DFT results

Crystal  Symmetry  Case  Theory  Remark  Ionization potential (IP) [eV]
Ge3AsP2  C2/m, monoclinic  2D form, 2 layers  HSE06+D3(BJ)  -  5.5
lanthanum titanium trioxide  C2/m, monoclinic  (001) surface plane, 11.7 Å film  r2SCAN  -  2.7
BeTlCl3  C2/m, monoclinic  (110) surface plane, 13.5 Å film  r2SCAN+SOC  -  7.3
GaAlP2  C2/m, monoclinic  (100) surface plane, 6.4 Å film  r2SCAN+D4  -  5.8
Ga4AlPSb4  R3m, rhombohedral  (11-20) surface plane, 8.5 Å film  LDA  -  4.9
InGa2As2Sb  I-4m2  (100) surface, 6.3 Å film  r2SCAN  -  4.9
Sn3TeSe8  R-3m, rhombohedral  2D form, 1 layer  HSE06+D3(BJ)  doubtful: this k-mesh is coarse for a metal  5.9
Mg2CdZnTe4  R3m  (11-20) surface, 4.5 Å film  optB88-vdW  -  5.8